{"formula": "rhombohedral ordered OsSi0.25Ge0.75", "sg": "R3", "xc": "PBEsol", "energy of formation [eV per atom]": -0.04}
{"formula": "orthorhombic Nb3ScTa5", "sg": "Imm2", "xc": "PET-OMAD-S (machine-learned potential)", "energy of formation [eV per atom]": 0.07}
{"formula": "CoPdNi6", "sg": "Cmmm", "xc": "r²SCAN+rVV10", "density of states within about 0.4 eV of the Fermi level [states/eV per atom]": 1.036, "spin polarisation near the Fermi level [%]": -72.89, "largest spin moment on one atom [μB]": 2.001}
{"formula": "orthorhombic Sc3Te4", "sg": "Pbam", "xc": "BLYP", "density of states within about 0.4 eV of the Fermi level [states/eV per atom]": 0.448}
{"formula": "Fe5CoNi4", "sg": "P4/mmm", "case": "(110) surface, 3.5 Å film", "xc": "r²SCAN+rVV10", "remark": "doubtful: it includes the strain energy of another functional's geometry", "surface energy [J/m²]": 2.76}
{"formula": "orthorhombic Ca2GeIn2Sr", "sg": "Cmcm", "case": "neutral In vacancy defect, 36-atom supercell", "xc": "r2SCAN", "largest shift of a host atom [Å]": 0.210}
{"formula": "Ti5Rh4Pt", "sg": "P4/mmm", "case": "(110) surface, 4.1 Å film", "xc": "HSE06", "calculated band gap [eV]": 0.00}
{"formula": "monoclinic ordered Ga0.6Al0.4Sb", "sg": "C2", "case": "(100) slab, 9.7 Å thin film", "expt.": "Ga0.6Al0.4Sb (alloy, F-43m): band gap 1.16 eV (300 K, cast ingot, p-type 8.6e17 to 2.8e18 cm-3, optical)", "xc": "rev-vdW-DF2", "calculated band gap [eV]": 0.63}